Computed values

Calculations on aluminum incorporated on the gallium sublattice in wurtzite gallium(III) nitride (1 out of 18) with HSE06@PBE yield a computed largest energy gap near the Fermi level of 3.325 eV and a computed energy separation between the highest filled and lowest empty states of 3.325 eV. In experiments on undoped GaN (2H, P63mc), the band gap is 3.39 eV (300 K).
With revPBE, we obtain for the (0001) surface of hexagonal La2O3 in P-3m1 (18.6 Å film) a computed bandgap of 3.9 eV. When bulk La2O3 (P-3m1) is measured, the band gap is 6.0 eV (approximate).
With GGA-PBEsol, we obtain for a slab cut parallel to the (001) plane of Au2 Nb3 (thickness t ≈ 8 Å) a DOS near EF (about ±0.2 eV) of 1.096 states/eV per atom.
With DFT-LDA, we obtain for P substituting for Se in a sheet of Ti4S4TeSe3 (1 in 9) (remark: doubtful) a vacuum work function of 5.6 eV.
With GGA-PBEsol, we obtain for tetragonal Ba1 Mg2 Pb2 in P4/nmm, tetragonal a formation energy per atom of -0.4 eV per atom.
Calculations on a sheet of GeCr2SiTe6 in R3 (1 layer) with rVV10 yield a mean nearest-neighbour (NN) spacing of 2.594 Å, a thickness d from the bottommost to the topmost atom of 3.495 Å and a lattice parameter along the a axis of 6.906 Å.
With HSE06@PBE, we obtain for a free-standing 2D crystal of rhombohedral ordered AlTe0.5Se0.5 in R3m, rhombohedral (layer count 3) (remark: doubtful) a CBM depth below vacuum of 3.5 eV.
Calculations on a sheet of VPBr in P63mc (2 layers) with PBE+D3(BJ) yield a cleavage energy of 0.7 J/m2.
With revPBE+D3(BJ), we obtain for a free-standing 2D crystal of rhombohedral Bi1 Sb1 Se2 Te1 in R3m, rhombohedral (1L) a CBM depth below vacuum of 4.4 eV.
Calculations on a free-standing 2D crystal of rhombohedral Bi1 Sc1 Se2 Te1 in R3m, rhombohedral (1L) with rVV10 yield a computed Eg^dir of 0.724 eV.
With r2SCAN+D3(BJ), we obtain for a free-standing 2D crystal of monoclinic ordered WSe1.5S0.5 in Cm, monoclinic (1L) a mean nearest-neighbour (NN) spacing of 2.468 Å, a thickness d from the bottommost to the topmost atom of 3.384 Å, a lattice parameter along the a axis of 3.269 Å and a lattice parameter b of 5.659 Å.
With GGA-PBEsol, we obtain for an orthorhombic ordered Ge0.25Si0.75(110) slab in Cmcm, orthorhombic (slab thickness 6.3 Å, H-passivated) a VBM depth below vacuum of 4.8 eV.